Compound  Space group  Case  Method  DOS within ~0.2 eV of EF [states/eV per atom]
hafnium platinum silicide HfPtSi  P2_1/m, No. 11  (010) slab, d_slab = 7.8 Å  rev-vdW-DF2  0.595